{"formula": "Na3As-type Na3P", "xc": "PET-OMAD-S (machine-learned potential)", "remark": "without LO-TO splitting", "top optical phonon [cm⁻¹]": 231}
{"formula": "Be1 C1 N2", "sg": "#119", "case": "P = 5 GPa", "xc": "evGW0@PBEsol", "calculated band gap [eV]": 6.27}
{"formula": "HfPdGe", "sg": "P-6m2", "xc": "HSE06", "calculated band gap [eV]": 0.00}
{"formula": "C3 In2 N6", "sg": "#167", "xc": "PBEsol", "energy of formation [eV per atom]": 0.02}